crystal  case  functional  remark  result
reaction cyclo[C(CH3)(O)CHCHCHCH]* → (MeCp)* + O* on Rh(211)  -  rev-vdW-DF2  not checked against measurements  Δ_rE for separately adsorbed species -0.91 eV
native copper oxide modeled as Cu2O(100) with 5.6 bridging OH nm⁻²  reaction C2H5O* + H2 → EtOH + H* at a full inhibitor layer of ethanol (bound by EtOH + OH* → C2H5O* + H2O; 5.6 per nm²), 1.43 nm² supercell  r2SCAN+rVV10  this method missed its lab check on layers' densities and losses; the gaseous product is hardly bound there  ΔE, separated reactants → adsorbed products 0.70 eV
reaction Pt(CH3)2(cod)* → Pt(CH3)(cod)* + CH3* on Si-terminated PtSi(011) (axes b < a < c)  cod: 1,5-cyclooctadiene  RPBE//rev-vdW-DF2  this method puts whole depositions too far uphill  Δ_rE for separately adsorbed species -1.61 eV
H/Si(100)-(2×1) at one H per dimer atom  reaction Si-H* + BCl3 → Si-Cl* + BHCl2, 1.18 nm² supercell  rev-vdW-DF2//r2SCAN+rVV10  not checked against measurements  ΔE, separated reactants → adsorbed products -0.29 eV; ΔE, separated reactants → separated products -0.22 eV; by-product desorption energy 0.07 eV
the reaction SiClF3* → SiClF2* + F* on Si-terminated C54-TiSi2(111)  -  optB88-vdW//rev-vdW-DF2  not checked against measurements  Δ_rE for separately adsorbed species -0.17 eV
Mo(CH3C(CH2)(CH3)N)* → Mo* + CH3C(CH2)(CH3)N* on Mo(110)  -  rev-vdW-DF2  this method puts whole depositions too far uphill  Δ_rE for separately adsorbed species -0.18 eV
conversion of molecularly adsorbed O2 to 2 surface-bound O atoms on Si-terminated MoSi2(112) (tetragonal phase, preadsorbed O areal density 12.1 nm⁻²)  surface cell area 1.24 nm²  rev-vdW-DF2  not checked against measurements; the surface itself rearranges; it may split as it lands; the layer rearranges into a higher form than its reference, and a lower one may exist; the layer has a lower arrangement that the search missed; may include a further rebuilding of the surface  Δ_rE for separately adsorbed species -3.27 eV
CH3N(ads) → CH2N(ads) + H(ads) on NiSi(111) with mixed Ni/Si termination  -  r2SCAN+rVV10//rev-vdW-DF2  not checked against measurements  Δ_rE for separately adsorbed species -0.33 eV
pristine (100) surface of TiN  reaction benzaldehyde → C7H5O* + H* (by C-H scission, on the surface's metal atoms), 1.16 nm² supercell  RPBE//r2SCAN+rVV10  not checked against measurements; the product is barely a minimum  ΔE, separated reactants → adsorbed products 1.54 eV
a-TiO2 with an OH site density of 4.1 sites/nm²  reaction O-H* + MoCl5 → O-MoCl4* + HCl, 1.46 nm² supercell  r2SCAN+rVV10  not checked against measurements; one patch of a glass that a learned potential made  ΔE, separated reactants → adsorbed products -1.82 eV; ΔE, separated reactants → separated products -1.39 eV; by-product desorption energy 0.44 eV
the reaction Co(iPr-dad)* → Co* + iPr-dad* on Si-terminated CoSi2(111)  iPr-dad: 1,4-diisopropyl-1,4-diazabutadiene  rev-vdW-DF2  this method puts whole depositions too far uphill  Δ_rE for separately adsorbed species 0.09 eV
bare Ru(0001) slab  reaction Hf(NEtMe)4 → C12H31HfN4* + H* (by C-H scission; Hf(NEtMe)4 = tetrakis(ethylmethylamido)hafnium), 1.01 nm² supercell  RPBE//r2SCAN+rVV10  not checked against measurements  ΔE, separated reactants → adsorbed products 0.62 eV
amorphous SiO2 with 4.1 OH per nm²  reaction O-[C4H12NSi]* + RuCp2 → O-Ru(C5H5)* + [C4H12NSi]C5H5 (RuCp2 = bis(cyclopentadienyl)ruthenium) at a full inhibitor layer of bis(dimethylamino)dimethylsilane (bound by SiMe2(NMe2)2 + H* → SiC4H12N* + C2H7N; 2.1 per nm²), less one molecule per cell,, 1.45 nm² cell  HSE06-D3(BJ)//r2SCAN+rVV10  not checked against measurements; one patch of a glass that a learned potential made; the reference layer relaxed to a lower form; the slab has a lower form  ΔE, separated reactants → adsorbed products 2.61 eV; ΔE, separated reactants → separated products 3.70 eV
SiCl(CH3)2* dissociation into SiClCH3* and CH3* on Ir(111)  -  rev-vdW-DF2  not checked against measurements  Δ_rE for separately adsorbed species -0.31 eV
CaMgSi2O6 (amorphous)  reaction Ca-O + H2O → Ca-OH + H-O of one molecule with one Ca-O bond, at one 2.24 Å bond picked for a low transition state, with the attacked Ca bonded to 5 O, and the leaving O to 1 Si, 1 Mg and 1 Ca at angles of 99° and 107° to the bond  PBE0-D3(BJ) on r2SCAN+rVV10 geometries  the same calculation in r2SCAN+rVV10 missed its lab check on reaction energies; a learned potential made the glass; other bonds change too; the search is unsure in glasses with a metal; the attacked bond doesn't fully break  product-state energy with the free molecule plus empty glass as the zero of energy (negative = more stable) -0.92 eV
a-HfO2 with an OH site density of 6.7 sites/nm²  reaction [C6H13S]* + Hf(NMe2)4 → NMe2* + [C6H13S]Hf(NMe2)3 (Hf(NMe2)4 = tetrakis(dimethylamido)hafnium) at a full inhibitor layer of hexanethiol (bound by HexSH + OH* → C6H13S* + H2O; 4.2 per nm²), 1.19 nm² supercell  HSE06-D3(BJ)//r2SCAN+rVV10  not checked against measurements; in the adsorbed product the ligand only bridges to the surface; one patch of a glass that a learned potential made  ΔE, separated reactants → adsorbed products 1.29 eV
F atom transfer from adsorbed SiHF to the Si-terminated NiSi2(111) surface, leaving SiH*  -  r2SCAN+rVV10//rev-vdW-DF2  not checked against measurements  Δ_rE for separately adsorbed species -0.34 eV
Al2O3 (amorphous)  reaction Al-O + HF → Al-F + H-O of one molecule with one Al-O bond, at a typical 1.74 Å bond making Al–O–Al angles of 114° and 116°, target Al bonded to 4 O, leaving O to 3 Al  rev-vdW-DF2 on r2SCAN+rVV10 geometries  the same calculation in r2SCAN+rVV10 missed its lab check on reaction energies; a learned potential made the glass; other bonds change too; the search is unsure in glasses with a metal; the molecule splits at another bond first; the attacked bond doesn't fully break  product-state energy with the free molecule plus empty glass as the zero of energy (negative = more stable) 0.66 eV
AlH(CH3)(ads) → Al(CH3)(ads) + H(ads) on Al3Sc(111) with mixed Al/Sc termination  -  rev-vdW-DF2  this method puts whole depositions too far uphill  Δ_rE for separately adsorbed species -0.04 eV
CHCHO* dissociation into HCO* and CH* on W(110)  -  r2SCAN+rVV10//rev-vdW-DF2  not checked against measurements  Δ_rE for separately adsorbed species -1.01 eV
β-Si3N4(0001) surface with OH and NH densities of 6.0 and 6.0 nm⁻², respectively  reaction N-H* + Ru(EtCp)(NC4H4) → N-Ru(EtCp)* + pyrrole (Ru(EtCp)(NC4H4) = (ethylcyclopentadienyl)(pyrrolyl)ruthenium), 1.50 nm² supercell  optB88-vdW//r2SCAN+rVV10  not checked against measurements; other bonds change too; the slab has a lower form  ΔE, separated reactants → adsorbed products 0.02 eV; ΔE, separated reactants → separated products 0.86 eV; by-product desorption energy 0.84 eV
the reaction MoF* → Mo* + F* on Mo/N-terminated β-Mo2N(001)  -  rev-vdW-DF2  this method puts whole depositions too far uphill  Δ_rE for separately adsorbed species 0.73 eV
CH3N(C)CH* dissociation into CH3NC* and CH* on Co(0001)  -  optB88-vdW//rev-vdW-DF2  not checked against measurements  Δ_rE for separately adsorbed species -0.61 eV
the reaction cyclo[CH(SiI3)CHCHCHCH]* → (Cp)* + SiI3* on Si-terminated Mo3Si(110)  -  RPBE//rev-vdW-DF2  not checked against measurements  Δ_rE for separately adsorbed species -0.57 eV